At the HISS level, near-interfacial V_O defect with one H atom added, a-HfO2 on a-InGa3Zn2O8 (at a depth of 2.5 Å in amorphous InGa3Zn2O8 from interface 1) (remark: one site in one model; shallow levels aren't counted; the passivant doesn't stay bonded at the defect; includes a wider rearrangement of the stack) shows a stable charge q between the valence and conduction band edges of a-InGa3Zn2O8 of 3 e.
According to r2SCAN+rVV10//rev-vdW-DF2, the reaction SiH3OCH(CH2N(CH3)2)(CH3)* → dmap* + SiH3* on Si-terminated NiSi2(111) (dmap: 1-dimethylamino-2-propoxide) (remark: not checked against measurements) has an energy change of the surface reaction, each species adsorbed on its own of -1.15 eV.
According to ωB97M-V//ωB97X-D3(BJ), gaseous OsOF (name: fluorooxoosmium) has a negative-ion energy change on relaxing from the neutral's geometry of -0.02 eV.
At the unimolecular rate theory on PBE0-D3(BJ) level, gaseous IrF6 (N2 bath gas at 100 Pa, reactant at 10 Pa) (remark: the same calculation in ωB97M-V missed its lab check on main-group rates) shows a log10 of the upper limit to the total single-step unimolecular decomposition rate in s⁻¹ at 100 °C of -23.9, a log10 of the upper limit to the total single-step unimolecular decomposition rate in s⁻¹ at 200 °C of -14.9, a log10 of the upper limit to the total single-step unimolecular decomposition rate in s⁻¹ at 300 °C of -9.2, a log10 of the upper limit to the total single-step unimolecular decomposition rate in s⁻¹ at 400 °C of -5.4 and a T(k_tot,upper = 0.01 s⁻¹) for one-step unimolecular decomposition of 540 °C.
According to r2SCAN on HSE06 geometries, an O-site vacancy (V_O) in A-type La2O3 (charge +1, spin 1/2, on the O site with 6 La at a mean 2.73 Å, about D3d symmetry, nucleus: O with 6 La at 2.69 to 2.76 Å, 5.11 Å from the atom with the most spin, mean of 2 alike) (remark: in a test radical the isotropic part was over 25% off the all-electron value) has an isotropic ¹⁷O HFCC of -0.49 MHz and an anisotropic ¹⁷O hyperfine coupling constant b (A∥ = a + 2b) of -0.06 MHz.
According to r2SCAN+rVV10, a single W adatom on free-standing pristine monolayer 1H-WSe2 under 4% biaxial tensile strain (at the top of the penetration barrier) (remark: the top is a crossing of two electronic states) has a distance from the sheet's mid-plane of 2.80 Å, an electrons lost by W according to Bader charge analysis of 0.67 e, a d_min(W–Se) of 2.49 Å, a nearest-neighbour W-W distance of 2.77 Å and a deformation energy of the sheet of 0.45 eV.
According to binary-encounter-Bethe (BEB) theory on Hartree-Fock orbitals with an ωB97M-V threshold, gaseous Y(NH2)2 (name: diamidoyttrium) (remark: not checked against measurements; Hartree-Fock's electronic state may differ from DFT's) has an electron-impact TICS at 8 eV of 1.40 Å², an electron-impact TICS at 10 eV of 2.20 Å², an electron-impact TICS at 12 eV of 3.19 Å², an electron-impact TICS at 15 eV of 4.55 Å², an electron-impact TICS at 20 eV of 6.58 Å² and an electron-impact TICS at 30 eV of 8.89 Å².
According to r2SCAN-D4//ωB97X-D3(BJ), gaseous SnMe3(acac) (name: (acetylacetonato)trimethyltin) (remark: not checked against measurements) has a VIE of 8.01 eV, an AIE of 7.23 eV, an electron affinity E(optimized neutral) − E(optimized anion) of 0.38 eV and a VDE of the anion of 0.70 eV.
At the ωB97M-V//r2SCAN+rVV10 level, Si(OEt)4 adsorbed on a free monolayer of h-BN (adsorbed without dissociation, 0.74/nm²) (remark: not checked against measurements) shows an adsorption energy E_ads (negative = exothermic) of -0.85 eV.
At the r2SCAN level, the F–Sn complex (F_i–Sn_In) in cubic In2O3 (net charge 0, on the indium lattice site with 6 In–O bonds of 2.18 Å) (remark: such values missed their lab check) shows an O 1s E_B(defective) − E_B(pristine) in the initial-state picture for an atom 0.8 Å from the defect centre of -0.16 eV, an O 1s E_B(defective) − E_B(pristine) in the initial-state picture for an atom 2.3 Å from the defect centre of 0.33 eV, an O 1s binding energy shift from the defect-free crystal in the initial-state approximation, for one atom 2.7 Å from the defect centre (lower value of 2 site types at this distance) of -0.17 eV, an initial-state O 1s core-level binding energy shift relative to the pristine crystal for an atom 2.7 Å from the defect center (higher value of 2 inequivalent site types at that distance) of 0.33 eV, an O 1s E_B(defective) − E_B(pristine) in the initial-state picture for an atom 2.8 Å from the defect centre of -0.05 eV and an O 1s E_B(defective) − E_B(pristine) in the initial-state picture for an atom 3.2 Å from the defect centre of 0.25 eV.
According to LAK on r2SCAN geometries, a Zn atom (neighbours O at 1.91, 2.00 and 2.14 Å; H at 1.81 Å; nearest metal Ga at 2.83 Å; 1.81 Å from the defect) at an O vacancy holding one H (charge +1; as H on metal; the missing O was bonded to 1 In, 1 Ga and 1 Zn; nearest metals Zn at 1.9 Å, In at 2.2 Å, Zn at 2.7 Å, Ga at 2.9 Å and In at 3.2 Å) in low-density a-InGaZnO4 (ρ = 5.24 g/cm³) (remark: such values missed their lab check; a learned potential made the glass) has a zinc-67 quadrupolar coupling C_Q of -22.1 MHz and a η_Q of 0.76.
According to r2SCAN, C on Si's site next to interstitial H in alpha-quartz SiO2 (space group P3221) (charge -1, C1 symmetry, local vibrational mode: the 4th highest of 6, in a phonon gap) has a kinetic energy distribution (KED) fraction for the C atom in the defect of 0.28, a proportion of the vibrational mode's kinetic energy carried by an O neighbour 1.40 Å away from the C of the defect (greater share of 2 such neighbours) of 0.21, a fractional contribution to the mode's kinetic energy from the smaller contributor of 2 oxygen atoms 1.40 Å from the defect's carbon of 0.18 and an inclination to the c axis of the motion of the carbon atom in the defect of 89 °.
At the r2SCAN ΔSCF on r2SCAN+rVV10 geometries level, a C atom (in C4H4S; bonded to H and C, and to 2 Rh of the surface) of reacted thiophene (rearranged) on bare Rh(111) (coverage 1.01 per nm²) (remark: not checked against measurements; other products may be lower) shows a core-level C 1s binding-energy shift (relative to C bonded to H, C and S in gaseous thiophene, after adding the adsorbate-free surface's work function) of -2.09 eV, an initial-state part of the C 1s shift (relative to C bonded to H, C and S in gaseous thiophene, after adding the adsorbate-free surface's work function) of 1.26 eV and a final-state (screening) part of the C 1s shift (relative to C bonded to H, C and S in gaseous thiophene, after adding the adsorbate-free surface's work function) of -3.35 eV.
According to rev-vdW-DF2 on r2SCAN+rVV10 geometries, the reaction Si-O + H2O → Si-OH + H-O of one molecule with one Si-O bond in amorphous-phase Al2SiO5 (single typical site, bond length 1.66 Å, target Si coordination: 4 O, leaving O coordination: 1 Si and 2 Al, angles to the bond at O: 106°, 116°) (remark: barely checked against measurements; a learned potential made the glass; other bonds change too; probably about 0.2 eV too low, to judge by coupled cluster on molecules; the search is unsure in glasses with a metal; the highest of 2 saddles; includes the molecule's move from another atom, where it may react more easily; the attacked bond doesn't fully break; a higher saddle may lie on the way) has a barrier height from the molecule's lowest-energy configuration adjacent to the bond of 2.02 eV.
According to ωB97M-V//ωB97X-D3(BJ), gaseous Co(MeCp)⁻ (quartet, anion of: (methylcyclopentadienyl)cobalt) (remark: the doublet is spin-contaminated, so the true gap may differ much) has an electronic energy of the doublet relative to the quartet of 0.15 eV.
At the ωB97M-V//ωB97X-D3(BJ) level, dissociative electron ionisation of an isolated ReS2 molecule into ReS⁺, atomic sulfur and 2 outgoing electrons (remark: not checked against measurements) shows a 0 K thermochemical limit for the reaction of 12.97 eV.
At the optB88-vdW//r2SCAN+rVV10 level, the reaction Mo(CO)6 → Mo(CO)6* (between the inhibitors) at a full inhibitor layer of trimethylamine (bound by NMe3 → C3H8N* + ½ H2; 3.3 per nm²) on bare Mo(110) (1.54 nm² cell) (remark: not checked against measurements; the top may be a constrained point on the way into the layer) shows a saddle-point energy relative to the isolated reactants of -0.15 eV.
According to r2SCAN+rVV10, a neutral Sn atom on Ge's site in chlorine-passivated germanium (001) surface with 2×1 periodicity (1.28 nm² surface cell) has a d_avg of the Sn–host bonds with Sn in atomic layer 6 of 2.58 Å and a mean length of the Sn atom's bonds to the host (in the ninth atomic layer) of 2.58 Å.
At the r2SCAN level, Be-substituted GaN (P63mc, Ga-site dopant fraction 6.25%, dopant concentration 2.7×10²¹ cm⁻³) (host at its undoped r2SCAN lattice constants, with an ordered array of neutral impurities) (remark: not checked against measurements) shows an average linear lattice strain if the cell were allowed to relax of -0.616 %, a fractional change in the c lattice constant if the supercell were relaxed of -0.580 %, a lattice strain perpendicular to the c axis upon cell relaxation of -0.634 %, a doping-induced linear strain coefficient β (ε = βN) of -2.24 Å³ and a calculated shift in band-gap energy when only the dopants' lattice strain is included of 0.122 eV.
According to ωB97X-D3(BJ), the reactant complex of the gas-phase reaction Ru(C2H5)Cp(CO) + Si(OH)3(Si(OH)3) → Ru(Si(OH)3)2(C2H5)Cp(CO) (singlet; second reactant: a molecular model of an oxygen vacancy, which is an Si-Si bond; surface modeled: silica) has a breaking Si–Si bond length of 2.32 Å, a Mayer bond order of the silicon–silicon bond that breaks during the reaction of 0.88, an internuclear distance R(Ru–Si) for the shorter bond formed on going from reactants to products of 4.49 Å, a Ru–Si bond order (Mayer) for the shorter of the bonds formed in the reaction of 0.00, an internuclear distance R(Ru–Si) for the longer bond formed on going from reactants to products of 5.11 Å and a Mayer BO of the longer Ru-Si bond created by the reaction of 0.00.
According to CCSD(T)//ωB97X-D3(BJ), the gas-phase dissociative ionization e⁻ + AlH2(tBu) → AlH(tBu)⁺ + H + 2 e⁻ (remark: not checked against measurements) has a 0 K thermochemical limit for the reaction of 9.97 eV.
According to scalar-relativistic r2SCAN, an isolated system of one neutral cadmium atom and one neutral gold atom (lowest-energy spin-unrestricted solution found) has a ⟨S**2⟩ at r = 0.4 Å of 0.76, a ⟨S**2⟩ at r = 0.45 Å of 0.86, a ⟨S**2⟩ at r = 0.5 Å of 1.76, a ⟨S**2⟩ at r = 0.6 Å of 0.75, a ⟨S**2⟩ at r = 0.7 Å of 0.76 and a ⟨S**2⟩ at r = 0.8 Å of 0.76.
According to ωB97X-D3(BJ), gaseous RhF2Cl (name: chlorodifluororhodium) has a stockholder (Hirshfeld) charge on Rh of 0.65 e, a Hirshfeld (stockholder) charge of each F atom of -0.25 e, a stockholder (Hirshfeld) charge on Cl of -0.15 e, a Rh Hirshfeld spin population of 1.50, a Hirshfeld N_α − N_β for each F atom of 0.20 and a Cl Hirshfeld spin population of 0.10.
According to DD-r2SCAN, the C interstitial (C_i) in wurtzite AlN (space group P6_3mc) (M_tot = 0 μ_B at q = +2, M_tot = 1 μ_B at q = +1, metastable state at q = +2) (remark: one vibration describes it poorly; such values missed their lab check) has an electron–phonon coupling strength (Huang–Rhys factor) in charge state +2, from the geometry of charge state +1 of 16, a ħω_eff, charge state q = +2, along the +2/+1 configuration coordinate of 90 meV, an electron–phonon coupling strength (Huang–Rhys factor) in charge state +1, from the geometry of charge state +2 of 16 and a ħω_eff, charge state q = +1, along the +2/+1 configuration coordinate of 96 meV.